Calculated properties

- amorphous oxide of Ga and Zn in the atomic ratio 1:1, O atom (neighbours Ga at 1.81 Å (which has 4 O), Zn at 1.92 Å (4 O), Ga at 1.95 Å (5 O)), pristine, quenched model 4, 1 eV broadening, energies calibrated against the measured ZnO peak: r2SCAN with half a core hole (remark: such values missed their lab check; a learned potential made the glass) peak energy of the O K-edge absorption (5th of 5 peaks) 546.5 eV